DFT results

r²SCAN molecular dynamics predicts that the recoil ejection of HfCl from the surface of amorphous HfO2 with 6.7 OH per nm², then modified (added HCl: 0.8 per nm²) (kick along the outward normal to the group HfCl as a whole, which has 6 Hf-O bonds to the surface and whose Hf lies 3.26 Å below the highest atom, 1.19 nm² cell at 0 K, one trajectory after a recoil of 20.41 eV, the departing fragment being the kicked atoms with any ligands that hung on them, less any that have broken away) (remark: may be off, as the trajectory didn't conserve energy well; a learned potential made the glass) has a force pulling the departing fragment back (at 13.3 fs) of 8.04 eV/Å, a force pulling the departing fragment back (at 25.3 fs) of 8.28 eV/Å, a force pulling the departing fragment back (at 41.8 fs) of 7.37 eV/Å, a force pulling the departing fragment back (at 59.8 fs) of 2.00 eV/Å, a force pulling the departing fragment back (at 79.3 fs) of 3.24 eV/Å and a force pulling the departing fragment back (at 101.8 fs) of 2.18 eV/Å.